{"compound": "fluorinated (-111)-oriented slab of monoclinic HfO2 with 18.3 × 10¹⁴ fluorine atoms per cm²", "system": "ligand transfer F* + Zn(CH3)2 → CH3* + ZnF(CH3), which hands CH3 to a top Hf atom (originally bonded to 5 F and 3 O), surface unit cell of 1.31 nm²", "method": "HSE06-D3(BJ)//r2SCAN+rVV10", "remark": "r2SCAN+rVV10 missed its lab check on barriers; a lower path may exist; a more strongly bound state lies off this path; the starting site has a lower form; the surface is metastable, as it has a lower form", "maximum energy climb along the path through desorption, from any state to a later one [eV]": 1.84}